Computed values

Compound	Symmetry	Case	Method	Remark	Result
Au₃In₅Sb	Imm2	-	GGA-PBEsol	-	D(E) averaged from about 0.2 eV below to about 0.2 eV above E_F 0.318 states/eV per atom
tetradymite-type Sb2SeTe2	R-3m	In substituting for Sb, 1 in 14	rVV10	-	substitution energy E_sub -0.32 eV
(0 1 0) GeSi₂ surface	P2₁/m	H-terminated 7.8 Å slab	r²SCAN+rVV10	-	E_surf with the bulk solid and H₂ molecules as reference states 0.301 J/m2
MgZrSb	-	(001) thin film, about 7 Å thick, orientation given in the ordered crystal's axes, with yttrium in place of the outermost magnesium	r²SCAN	-	D(E) averaged from about 0.2 eV below to about 0.2 eV above E_F 0.782 states/eV per atom
(1 0 0) CaNiGe surface	P4/nmm	12.4 Å thick film	SevenNet-0 (machine-learned potential)	-	surface formation energy 0.73 J/m2
MgBiO₃	R3	-	GGA-PBEsol	-	polycrystalline shear modulus in the Voigt-Reuss-Hill approximation 54.62 GPa; E_VRH 141.7 GPa; elastic tensor component C11 206.5 GPa; elastic tensor component C12 100.1 GPa
(1 0 0) MoPt₂ surface	Immm	8.2 Å thick film	vdW-DF3-opt1	doubtful: it includes the strain energy of another functional's geometry	surface formation energy 2.77 J/m2
Ce₅Si₃	I4/mcm	point defect Sn(Si) (10-fold site), 1 in every 12 substituted	GGA-PBEsol	-	D(E) averaged from about 0.4 eV below to about 0.4 eV above E_F 3.339 states/eV per atom; DOS spin polarization near E_F 37.87 %; net magnetic moment of the simulation cell (spin only) 15.16 μ_B; maximum atom-resolved spin moment 0.618 μ_B
PH₄I	P4/nmm	two-dimensional crystal, N = 3 layers	rVV10	-	cleavage energy E_cl 0.92 J/m2
Ca6Pd5Ag	Cmmm	-	GGA-PBEsol	-	D(E) averaged from about 0.4 eV below to about 0.4 eV above E_F 0.346 states/eV per atom
(101̄0) Hf₃RhCo₂Al₃ surface	P6̄2m	5.9 Å thick film	r²SCAN+rVV10	doubtful	D(E) averaged from about 0.2 eV below to about 0.2 eV above E_F 0.896 states/eV per atom
MoNCl₃	P1̄	two-dimensional crystal, N = 2 layers	rVV10	-	cleavage energy E_cl 0.22 J/m2